| Formula | System | Method | Remark | Frequency ν of the softer of the two N vibrations perpendicular to the diffusion path, host held fixed [1/cm] | N local vibrational mode (LVM) frequency, higher of two normal to the migration path, host frozen [1/cm] |
|---|---|---|---|---|---|
| transition state for N penetration into the Si-terminated TaSi2(10-12) surface | 1.0 N atoms/nm², between its most stable site up to 2.15 Å deep and that 2.15 to 4.3 Å deep | rev-vdW-DF2 | rough, as the saddle is mainly a motion of other atoms; the saddle leads to a state with a displaced host atom | 324 | 611 |